| compound | space group | case | functional | remark | result | lab value |
|---|---|---|---|---|---|---|
| hexagonal MgAlB4 | P6/mmm | - | LDA | - | density of states within about 0.2 eV of the Fermi level 0.113 states/eV per atom | - |
| tetragonal CdPbTe2 | P4/mmm | - | PBEsol | - | energy of formation -0.3 eV per atom | - |
| HfTiTe4 | P2/m | - | r2SCAN+rVV10 | - | energy of formation -0.9 eV per atom | - |
| tetragonal Zr2RuGe2 | P4/mbm | uniaxial [110] strain of +0.5% | HSEsol | - | density of states within about 0.2 eV of the Fermi level 0.231 states/eV per atom; energy relative to the unstrained cell 0.383 meV/atom; uniaxial stress, positive in tension 1.475 GPa | - |
| orthorhombic Mg2CdHg2Te5 | C2221 | - | PBEsol | - | mean electron mass 0.06 electron masses | - |
| orthorhombic V2Pd3Au3 | Fmmm | - | OFR2 | - | volume 15 Å³ per atom | - |
| cadmium tin diphosphide chalcopyrite | - | - | HSE06 | - | calculated band gap 1.2 eV | band gap 1.16 eV (chalcopyrite) |
| orthorhombic HfTi2SiO8 | Pmmn | with the lattice vectors of HfSn2SiO8 | PBEsol | - | onset of strong absorption (10 per μm) 2.568 eV; reflectance at 589 nm 23.32 %; refractive index at 589 nm 2.867; extinction coefficient at 589 nm 0.052; refractive index at 193 nm 2.065; extinction coefficient at 193 nm 1.318 | - |
| monoclinic Rb3NaAu2As2 | Pm | - | PET-MAD-S 1.6 (machine-learned potential) | - | lowest optical phonon at the zone centre (negative if imaginary) 42.51 cm⁻¹ | - |
| hexagonal LaFe2Si | P63/mmc | - | PBEsol | - | lowest optical phonon at the zone centre (negative if imaginary) 45.48 cm⁻¹ | - |
| rhombohedral PbBiSbB2O7 | R3 | - | r2SCAN | - | hole mass (harmonic mean over directions) 0.681 m_e | - |
| cubic perovskite TlNiF3 | - | biaxially strained by -2% in the (110) plane | HSE06 | - | calculated band gap 4.3 eV | - |
| orthorhombic Sc2Pt2Al | Immm | - | PET-OMat-S (machine-learned potential) | - | volume 18 Å³ per atom | - |
| monoclinic Si2GeSn | P2/m | biaxially strained by +1.5% in the (010) plane | r2SCAN | - | longest distance from Ge to its first shell of neighbours 2.576 Å; strain normal to the (010) plane -0.784 % | - |
| Y2ScAlO6 | R-3 | -0.8% uniaxial strain along [0001] | PBEsol | without LO-TO splitting | top optical phonon 719 cm⁻¹ | - |
| tetragonal Au5NiBi | P4/mmm | - | HSE06 | - | volume 19 Å³ per atom | - |